Simulation summary

Q: What does PBE+D3 give for GaAl3Sb2As2 [R3m]?
A: The formation enthalpy is -0.26 eV atom⁻¹.

Task: estimate the DFT (PBE) result for Ho4Ni3Ge12 [Pmm2].
Answer: formation enthalpy -0.54 eV atom⁻¹

Q: What does LAK give for MoTaN2 [#174] (remark: doubtful: it includes the strain energy of another functional's geometry)?
A: The formation enthalpy is -0.69 eV atom⁻¹.

Q: What does MACE-MPA-0 (machine-learned potential) give for ordered Hf0.5Ti0.5WSi4 [#38] (remark: doubtful: it relaxed to a cell whose proportions differ from the given one's by over 8%)?
A: The formation enthalpy is -0.25 eV atom⁻¹.

Task: estimate the DFT (PBEsol) result for HfSn2SiO8 [#3].
Answer: formation enthalpy -2.35 eV atom⁻¹

Task: estimate the DFT (PBE) result for ordered NiGe0.375Si0.625 [#6] (remark: doubtful: it includes the strain energy of another functional's geometry).
Answer: formation enthalpy -0.41 eV atom⁻¹

Q: What does DFT-LDA give for NbTiPb2O6 [#123] (remark: doubtful: it includes the strain energy of another functional's geometry)?
A: The formation enthalpy is -2.50 eV atom⁻¹.

Q: What does MACE-MPA-0+D3(BJ) (machine-learned potential) give for GaScO3 [C2/m]?
A: The formation enthalpy is -2.86 eV atom⁻¹.

Task: estimate the r2SCAN meta-GGA result for Ni3PtGe2Si2 [#6].
Answer: formation enthalpy -0.42 eV atom⁻¹

Q: What does DFT (PBEsol) give for Sn3ZrTe8 [#166]?
A: The formation enthalpy is -0.25 eV atom⁻¹.

Task: estimate the r2SCAN meta-GGA result for Sr2HfGeO6 [Fm-3m].
Answer: formation enthalpy -3.08 eV atom⁻¹

Task: estimate the r2SCAN meta-GGA result for WTiN [#8].
Answer: formation enthalpy -0.95 eV atom⁻¹

Q: What does DFT (PBEsol) give for ordered Mg2Ge0.5Si0.5O4 [#216]?
A: The formation enthalpy is -2.61 eV atom⁻¹.

Task: estimate the DFT (PBE) result for Ni12Co9W2B6 [#225].
Answer: formation enthalpy -0.24 eV atom⁻¹

Task: estimate the PET-OMat-S+D3(BJ) (machine-learned potential) result for IrTiBr6 [#15].
Answer: formation enthalpy -1.01 eV atom⁻¹

Task: estimate the DFT (PBEsol) result for HgNi3O4 [#223] (remark: doubtful: it includes the strain energy of another functional's geometry).
Answer: formation enthalpy -0.60 eV atom⁻¹

Task: estimate the SevenNet-0 (machine-learned potential) result for Cu2NiS3 [P-6m2].
Answer: formation enthalpy -0.19 eV atom⁻¹

Task: estimate the revTPSS result for Mo2WTaP4 [#38] (remark: doubtful: it includes the strain energy of another functional's geometry).
Answer: formation enthalpy -0.69 eV atom⁻¹

Q: What does DFT (PBEsol) give for Mg2ZrTiO6 [Fm-3m]?
A: The formation enthalpy is -2.60 eV atom⁻¹.

Task: estimate the DFT-LDA result for In2NP [R3m].
Answer: formation enthalpy -0.03 eV atom⁻¹

Q: What does DFT-LDA give for Ni3PdGe4 [#6] (remark: doubtful: it includes the strain energy of another functional's geometry)?
A: The formation enthalpy is -0.40 eV atom⁻¹.

Task: estimate the DFT (PBE) result for ordered PtAs1.75Sb0.25 [#146] (remark: doubtful: it includes the strain energy of another functional's geometry).
Answer: formation enthalpy -0.46 eV atom⁻¹

Task: estimate the RPBE result for ordered Ba0.5Sr0.5ZnGe [#187] (remark: doubtful: it includes the strain energy of another functional's geometry).
Answer: formation enthalpy -0.48 eV atom⁻¹

Q: What does DFT (PBE) give for Ga2AgZr6 [#189]?
A: The formation enthalpy is -0.26 eV atom⁻¹.